Computed values

| Crystal | Symmetry | Method | Volume per atom [A^3/atom] |
|---|---|---|---|
| CdSe₄SnZn | I4̄ | r2SCAN meta-GGA | 27.5 |
| CuInSbSe4 | Imma | r2SCAN+D4 | 24.3 |